First-principles data

compound, symmetry, system, method, remark, result
amorphous indium gallium zinc oxide with an atomic ratio of In:Ga:Zn = 2:1:1, -, "In atom (with a share of the trapped electrons; neighbours O at 2.13, 2.24, 2.27 and 2.35 Å; nearest metal Zn at 2.73 Å; 3.96 Å from the defect) at interstitial H (charge -1; as a hydroxyl; nearest metals Ga at 2.4 Å, In at 2.7 Å, In at 2.9 Å, Zn at 2.9 Å and In at 3.1 Å)", r²SCAN ΔSCF, "not checked against measurements; a learned potential made the glass; the structure isn't a minimum in HSE06; it may ionize in a larger cell; metals trap two of the electrons, and in HSE06 such forms are almost never as stable as charge +1; includes a lasting rearrangement of the glass; without the cell's charged background, about 0.2 eV higher per unit of positive charge", "In 3d chemical shift in binding energy, referenced to the average of all In sites in the defect-free film -0.53 eV"
Si(001)-(2×1) with all other surface sites capped by H, -, "reaction SnCl4(g) → SnCl3* + Cl* (dissociative adsorption) at neighbouring atoms of two dimers in one row (bare Ge and bare Ge), 2.36 nm² cell", r²SCAN+rVV10, not checked against measurements, energy change on going from the separated reactants to the product -2.78 eV
CoSi2, Fm-3m, "unsupported (111) film with a thickness of 3.07 nm, made, 30 atomic layers, both faces Si-terminated and cut 0.77 Å above the next Co layer, with 8.2 F atoms/nm² adsorbed in an ordered layer on the top face", r²SCAN, not checked against measurements, [E(slab + n F) − E(slab) − (n/2) E(F2)]/n without ZPE -4.07 eV
OH-terminated amorphous SiO2 (4.1 OH nm⁻²), -, "reaction O-H* + SiMe2(nBu)(NMe2) → O-SiMe2(nBu)* + HNMe2 (SiMe2(nBu)(NMe2) = butyl(dimethylamino)dimethylsilane), 1.45 nm² cell", r²SCAN+rVV10, not checked against measurements; one patch of a glass that a learned potential made; the gaseous product is hardly bound there; the slab has a lower form, ΔEr for forming the adsorbed products from the non-interacting reactants -1.29 eV
OsTiGe, Ima2, "r2SCAN structure, axes c < a < b", HSE06 + Boltzmann transport with a constant mean free path, the same calculation in r2SCAN missed its lab check; the mean Hall coefficient's sign depends on the scattering that is assumed; so anisotropic that a polycrystal's value can lie far from the mean, "295 K ordinary Hall coeff. (low field, B along a, − for electrons, + for holes) -0.218 ×10⁻¹⁰ m³/C; ordinary RH (B ∥ b, B → 0, 295 K) 17.1 ×10⁻¹⁰ m³/C; low-field ordinary Hall coefficient RH at 295 K for B ∥ c -3.81 ×10⁻¹⁰ m³/C; directionally averaged low-field Hall coefficient R0 at T = 295 K 4.35 ×10⁻¹⁰ m³/C"
SiF4 + N2H4 → SiF3NHNH2 + HF (gas-phase protonolysis), -, -, r²SCAN-D4//ωB97X-D3(BJ), -, enthalpy of reaction at 298 K 72.2 kJ mol⁻¹
anatase TiO2 with 1 Sr for Ti and 1 O vacancy in 8 formula units, -, "lowest arrangement found, stress-free, space group P1, the ideal anatase cell's axes a ≤ b, single domain at 0 K and fixed strain", LDA, the same calculation in r2SCAN+rVV10 missed its lab check; the anatase cell is probably only metastable; the anatase cell is partly reconstructed, mean static dielectric constant ε0 22.9; εs along a 29.6; static εr along b 18.3; static dielectric tensor component εcc 20.8
"Cl/Si(100)-(2×1) (1 ML, one Cl per dimer atom)", -, "C atom (in C4H12N2Sn; bonded to 3 H and N; one of 4 alike) of reacted Sn(NMe2)4 (split into C4H12Cl2N2Sn (with Cl2 from the slab, with no bond to the surface) and 2 × C2H6N (on Si)), coverage 0.85 per nm²", r²SCAN ΔSCF on r²SCAN+rVV10 geometries, not checked against measurements; other products may be lower, C 1s core-level shift (CLS) referenced to C with 3 H and one N as bonded neighbors in the isolated Sn(NMe2)4 molecule -0.04 eV; initial-state contribution to the C 1s core-level shift relative to C bonded to 3 H and N in gas-phase Sn(NMe2)4 1.01 eV; final-state (screening) part of the C 1s shift (relative to C bonded to 3 H and N in gaseous Sn(NMe2)4) -1.05 eV
loss of the CH3C(O)CHC(CH2)O ligand from Ni(CH3C(O)CHC(CH2)O)* to give Ni* + CH3C(O)CHC(CH2)O* on the Si termination of NiSi2(111), -, -, harmonic transition-state theory on optB88-vdW//rev-vdW-DF2, "the same calculation in rev-vdW-DF2 missed its lab check on barriers; the saddle has no imaginary mode on a rigid slab; the surface itself rearranges; the barrier may be too low, as DFT didn't follow the whole path; an earlier saddle may be higher", "200 °C forward rate constant, log10(k/s⁻¹) 2.6; 300 °C forward rate constant, log10(k/s⁻¹) 4.2; 400 °C forward rate constant, log10(k/s⁻¹) 5.4; 300 °C reverse rate constant per site at unit coverages, log10(k/s⁻¹) 5.2"
alpha-Al2O3, R-3c, interstitial Ti, r²SCAN, -, Bader charge on Ti for defect charge state q = 0 0.32 e
"AgNbO3 (hexagonal, 4H polytype)", -, stress-free, LDA, not checked against measurements; the 4H hexagonal cell's phonons weren't tested, energy difference ΔE relative to the perovskite structure 352.4 meV per formula unit
Sc-doped wurtzite AlN with Sc on 27.1% of cation sites, -, "(0001) film at +1% biaxial strain, one quasi-random Al35Sc13N48 cell, uniform polarization reversal through the layered hexagonal structure", PBEsol, -, spontaneous polarization Ps (half the switched charge along c) 107.7 μC/cm²
gas-phase dissociation ZrCl3(SMe)⁺ → ZrCl3 + SMe⁺, -, -, ωB97M-V//ωB97X-D3(BJ), not checked against measurements, dissociation energy (T = 0 K) 3.50 eV
gas-phase ion-pair formation e⁻ + Ta(iPr)Cl4 → TaCl4⁻ + iPr⁺ + e⁻, -, -, PBE0-D3(BJ)//ωB97X-D3(BJ), not checked against measurements; a ground state's spin is unsure, 0 K thermochemical limit for the reaction 7.60 eV
MoO(acac)(ad) → Mo(acac)(ad) + O(ad) on molybdenum (110), -, acac: acetylacetonate, RPBE//rev-vdW-DF2, this method puts whole depositions too far uphill, "surface reaction energy ΔE, each adsorbate in its own cell 0.15 eV"
amorphous InGaZnO4, -, "O atom (bonded to 2 In and 1 Zn; 3.13 Å from the defect) at an O vacancy holding one H (charge -1; as H on metal; the missing O was bonded to 1 Ga and 3 Zn; nearest metals Zn at 1.8 Å, Zn at 1.9 Å, Zn at 2.0 Å, Ga at 3.0 Å and In at 3.3 Å)", r²SCAN, "such values missed their lab check; a learned potential made the glass; it may ionize in a larger cell; metals trap two of the electrons, and in HSE06 such forms are almost never as stable as charge +1", nuclear quadrupole coupling constant C_Q of ¹⁷O 4.34 MHz; η (EFG) 0.41
Ta2N, P-3m1, r2SCAN structure, PBEsol, -, average carrier speed at the Fermi level 7.61 ×10⁵ m/s
bare Cu(111) surface, -, "reaction Ru(EtCp)(dmpd) → Ru(dmpd)* + EtCp* (Ru(EtCp)(dmpd) = (2,4-dimethylpentadienyl)(ethylcyclopentadienyl)ruthenium), 0.88 nm² cell, gas at 10 Pa", transition-state theory on rev-vdW-DF2//r²SCAN+rVV10, "this method missed its lab check on sticking probabilities; crowded by its periodic images; the product can fall back, so it assumes a further step that takes 1 s; the saddle covers only part of the step; with estimated vibrations", "log10(r_net / s⁻¹) per site at 150 °C, competing reactions neglected -10.2; log10(r_net / s⁻¹) per site at 250 °C, competing reactions neglected -11.0; log10(r_net / s⁻¹) per site at 350 °C, competing reactions neglected -11.6; log10(r_net / s⁻¹) per site at 450 °C, competing reactions neglected -11.9"
amorphous In-Ga-Zn oxide (In:Ga:Zn = 1:2:1), -, "O atom (bonded to 1 In and 2 Ga at 1.86 to 2.06 Å), defect-free, quenched sample 4", LAK on r²SCAN geometries, such values missed their lab check; a learned potential made the glass, nuclear quadrupole coupling constant C_Q of ¹⁷O 3.98 MHz
the gas-phase dissociative electron attachment e⁻ + NiCl2(NHMe2) → NiCl2⁻ + HNMe2, -, -, PBE0-D3(BJ)//ωB97X-D3(BJ), not checked against measurements, 0 K thermochemical limit for the reaction -1.41 eV
non-crystalline In-Zn oxide of metal composition In:Zn = 1:2, -, "O vacancy (charge +1; the missing O was bonded to 2 In and 1 Zn; nearest metals Zn at 1.7 Å, In at 1.8 Å, In at 2.3 Å, In at 3.3 Å and Zn at 3.6 Å)", HSE06 on r²SCAN geometries, not checked against measurements; a learned potential made the glass; this form is never the stable one in HSE06, "standard deviation of the full EPR spectrum due to In, Ga and H hyperfine splittings 247.9 mT; RMS field spread σB of the whole In, Ga and H EPR hyperfine pattern about its center of gravity (largest single-nucleus contribution excluded) 6.8 mT; fractional spin participation ratio in a supercell of approximately 160 atoms 0.056"
m-ZrO2, -, "Al_Zr, net spin 1 μB at charge 0 and 0 μB at charge -1", HISS, "the same atoms are lower as another defect; the carrier changes its orbital on the way; the host also self-traps holes; from an extrapolated curve; such barriers missed their lab check, and real ones can be far lower", "classical activation energy for hole capture at charge -1, from the CC diagram 0.00 eV"
Ti(OH)2 + OH dissociation channel of the isolated Ti(OH)3 molecule, -, -, r²SCAN-D4//ωB97X-D3(BJ), not checked against measurements, bond dissociation energy D_0 5.11 eV
In2Se3 monolayer (α-In2Se3 type), -, "uniform polarization reversal at fixed lattice, starting with the fourfold metal below and sixfold above, s is the path length over all atoms", r²SCAN+rVV10, not checked against measurements, electrostatic potential offset of the upper vacuum from the lower vacuum at path coordinate s = 0.27 Å -1.35 V; electrostatic potential offset of the upper vacuum from the lower vacuum at path coordinate s = 0.55 Å -1.31 V; electrostatic potential offset of the upper vacuum from the lower vacuum at path coordinate s = 0.83 Å -1.24 V; electrostatic potential offset of the upper vacuum from the lower vacuum at path coordinate s = 1.12 Å -1.12 V; electrostatic potential offset of the upper vacuum from the lower vacuum at path coordinate s = 1.41 Å -0.97 V; electrostatic potential offset of the upper vacuum from the lower vacuum at path coordinate s = 1.69 Å -0.78 V
TiN(001)–amorphous SiO2–TiN(001) junction with O added at an areal density of 1.7 nm⁻², -, Si atom (bonded to 4 O at 1.60 to 1.63 Å; 4.6 Å into the amorphous SiO2 from the electrode's outer plane) in a stack, r²SCAN ΔSCF, atoms' shifts narrowly missed their lab check; one small model of the interface; the oxide's binding energies are probably too high, Si 2p core-level binding energy referenced to EF and calibrated against one experimental peak 103.88 eV
amorphous indium gallium zinc oxide with an atomic ratio of In:Ga:Zn = 5:1:3, -, "Zn atom (with a share of the trapped electrons; neighbours O at 1.93, 2.13 and 2.35 Å; nearest metal In at 2.79 Å; 1.62 Å from the defect) at an O vacancy (charge 0; the missing O was bonded to 3 In and 1 Zn; nearest metals Zn at 1.6 Å, In at 2.0 Å, In at 2.2 Å, In at 2.4 Å and In at 3.6 Å)", r²SCAN ΔSCF, not checked against measurements; a learned potential made the glass; it may ionize in a larger cell, "Zn 2p chemical shift in binding energy, referenced to the average of all Zn sites in the defect-free film 0.15 eV"
amorphous indium gallium zinc oxide with an atomic ratio of In:Ga:Zn = 4:1:1, -, "O atom (bonded to 4 In at 2.06 to 2.24 Å), defect-free, quenched sample 1", r²SCAN with semicore states, such values missed their lab check; a learned potential made the glass, nuclear quadrupole coupling constant C_Q of ¹⁷O 2.05 MHz
nitrogen substituting for oxygen in amorphous indium gallium oxide with In:Ga = 1:5, -, "at an O site originally bonded to Ga at 1.89 Å, Ga at 1.93 Å, Ga at 2.06 Å, Ga at 2.28 Å", HSE06 (relaxed in HSE06), "a learned potential made the glass; not checked against measurements, and a related check on crystals missed; one site in one model; includes a lasting rearrangement of the glass", correlation energy U 0.06 eV
a-In-Ga-O (In:Ga = 1:2) containing an O_i defect, -, "at a site where it rests at charge 0 as a peroxide ion, with O bonded to Ga at 1.95 Å, In at 2.18 Å, and O bonded to In at 2.14 Å, In at 2.15 Å", HISS, "a learned potential made the glass; not checked against measurements, and a related check on crystals missed; a single hole may be bound too weakly; one site in one model; includes a lasting rearrangement of the glass", correlation energy U -1.37 eV
monoclinic HfO2, -, "Au_i, net spin 0 μB at charge +3 and 1 μB at charge +2", DD-r²SCAN, one charge is never the lowest (negative U), (3+/2+) charge transition level above the VBM 2.54 eV; (3+/2+) charge transition level below the CBM 4.04 eV
antipolar orthorhombic (Pbca) HfO2 with Al on 6.25% of the cation sites and compensating vacancies on 1.56% of the O sites, -, "clamped to the polar phase's (111) plane at -3% biaxial strain, in its own lowest orientation, one quasi-random Hf30Al2O63 cell", r²SCAN+rVV10, -, volume/cation 31.41 Å^3; mean in-plane stress (tensile positive) -13.0 GPa
gas-phase ligand-exchange reaction MoO2Cl2 + SiH2Cl2 → MoH(O)2Cl + SiHCl3, -, -, r²SCAN-D4//ωB97X-D3(BJ), not checked against measurements, activation enthalpy at 298 K relative to the separated reactants on the singlet surface 96.7 kJ mol⁻¹